## HfTiSi4 (space group C2/m)
DFT (LDA) results
volume: 15 A^3/atom

## Zr3Fe4Sb2 (space group P-62m, hexagonal), +4.5% uniaxial strain along [11-20]
DFT-PBE results
volume: 17 A^3/atom